{"formula": "HfZrO₄", "sg": "Pc", "case": "Y–Ga defect pair (Y_Zr–Ga_Hf), polar orthorhombic phase, Hf and Zr in alternate (001) planes, charge 0, atom: Y with 8 O at 2.17 to 3.00 Å, part of the defect", "xc": "r2SCAN ΔSCF", "remark": "such values missed their lab check, which had only other elements", "Y 3d BE shift referenced to the yttrium-on-hafnium defect with charge -1 [eV]": 0.28, "Y 3d BE shift due to initial-state effects, relative to the Y-on-Hf defect at q = -1 [eV]": 0.27, "final-state component of the Y 3d CLS (vs. Y_Hf with q = -1) [eV]": 0.01}